Calculated properties

Within DFT-PBEsol, the (010) surface of CoPtSi2 [Pmc21] (11.8 Å film) is found to have a surface energy per unit area of 2.4 J/m2.
The (11-20) surface of gallium aluminum phosphide GaAlP2 [P3m1] (thickness t = 3.8 Å) was studied in DFT-PBEsol, where its conduction band minimum below the vacuum level equals 3.9 eV.
Neutral fluorine at an interstitial site (F_i) in Mo2SSe3 [P3m1] (periodic cell with 24 atoms) was studied in HSE03, where its computed maximum bandgap in the neighbourhood of the Fermi energy equals 0.548 eV and its computed energy separation between the highest filled and lowest empty states equals 0.000 eV.
Within PBE+D3(BJ), a two-dimensional crystal of VSnS2Se2 [Pm] (thickness 1 layer) is found to have a mean nearest-neighbour distance of 2.448 angstrom, a vertical distance between the top and bottom atoms of 3.051 angstrom, an a-axis lattice constant of 3.469 angstrom and a b of 6.421 angstrom.
the iron nickel oxide Fe3NiO4 [Pm-3m] was studied in SevenNet-l3i5 (machine-learned potential), where its aggregate shear-wave velocity V_S equals 2.554 km s⁻¹ and its Debye temperature (elastic) equals 392.9 K.
the indium aluminum nitride InAl2N3 [Cm] was studied in PET-MAD-S 1.6 (machine-learned potential), where its formation enthalpy equals -1.1 eV atom⁻¹.
As measured, bulk GaN (P63mc) has a band gap of 3.44 eV (direct). The (10-10) surface of gallium nitride GaN (thickness t = 13.8 Å) was studied in HSE06@PBE, where its computed bandgap equals 2.9 eV.
A gallium-on-aluminum substitution (Ga_Al) in nickel aluminum bismuth antimonide Ni12Al2BiSb [Fmm2] (1 out of 4) was studied in DFT-r2SCAN, where its density of states N(E) averaged over approximately E_F ± 0.4 eV equals 0.785 states/eV per atom.